DFT results

RbTlIn<sub>2</sub>Se<sub>4</sub> (I422), temperature: 600, bands: hse06, carriers: electrons, doping: 19 by AMSET without the carriers' screening of phonons (r2SCAN's bands fitted to HSE06's, with spin-orbit coupling) => μ<sub>e</sub> (AMSET, 600 K) 8 cm² V⁻¹ s⁻¹, μ<sub>e</sub> (AMSET, 600 K, second-best axis) 7 cm² V⁻¹ s⁻¹, relative contribution of polar optical phonons to electron scattering in the pure crystal at 600 K 97 %, electron POP scattering rate at 600 K (undoped crystal) 426.3 per ps, μ<sub>e</sub> (n = 10¹⁹ cm⁻³, 600 K, AMSET) 8 cm² V⁻¹ s⁻¹, electron conductivity σ<sub>n</sub> at 600 K (10¹⁹ electrons/cm³, AMSET) 13 S/cm
Nb<sub>2</sub>Ge (I4/mcm) by r²SCAN => bulk elastic modulus 189 GPa